Calculated properties

Crystal & Space group & Functional & Result \\
\hline
Cu5AuAl2 & Pbam & r2SCAN meta-GGA & mean Bader basin volume (Cu) 13.4 Å³; mean Bader basin volume (Au) 21.7 Å³; mean Bader basin volume (Al) 7.4 Å³ \\
Mg3Cu2Zn & P4/mmm & r2SCAN meta-GGA & bulk modulus 70 GPa \\